Task: estimate the r2SCAN result for a P-on-O substitution in baddeleyite-type HfO2 (O site type: 3 × Hf at mean 2.08 Å, spin polarization 0 μB at q = +1 and 1 μB at q = 0) (remark: it has rearranged away from the named sites; a lower electronic state was found; one charge is never the lowest (negative U); the carrier changes its orbital on the way; from an extrapolated curve; such barriers missed their lab check, and real ones can be far lower).
Answer: classical barrier for electron capture at charge state +1 (configuration-coordinate diagram) 0.00 eV

Q: What does HSE06 give for a Bi-on-Si substitution in beta-Si3N4 (P63/m, hexagonal) (μ_tot(q = 0) = 1 μB, μ_tot(q = -1) = 0 μB, q = 0 in a metastable atomic configuration) (remark: it has rearranged away from the named sites; one charge is never the lowest (negative U); such barriers missed their lab check, and real ones can be far lower)?
A: The classical barrier for electron capture at charge state 0 (configuration-coordinate diagram) is 2.38 eV and the Marcus barrier for hole capture in charge state -1 is 0.18 eV.

Q: What does HISS give for an Ir-on-Si substitution in α-quartz SiO2 (overall spin moment 2 μB when the defect charge is -1, 1 μB when it is -2) (remark: from an extrapolated curve; such barriers missed their lab check, and real ones can be far lower)?
A: The classical barrier for electron capture at charge state -1 (configuration-coordinate diagram) is 0.06 eV.

Q: What does HISS give for Ca on Ga's site in wurtzite GaN (P63mc) (net spin 1 μB at charge 0 and 0 μB at charge -1) (remark: from an extrapolated curve; such barriers missed their lab check, and real ones can be far lower)?
A: The classical barrier for hole capture at charge state -1 (configuration-coordinate diagram) is 0.01 eV.